When a vacant oxygen site near the boundary between amorphous Al<sub>2</sub>O<sub>3</sub> and the (-201) face of β-phase Ga<sub>2</sub>O<sub>3</sub> (1.4 Å into the amorphous Al2O3 from interface 1) is calculated with TASK (remark: one site in one model; shallow levels aren't counted; a lower structure may be missing), the stable charge with the Fermi level at the VBM of β-Ga2O3 is 2 e and the stable charge with the Fermi level at the CBM of β-Ga2O3 is 0.00 e.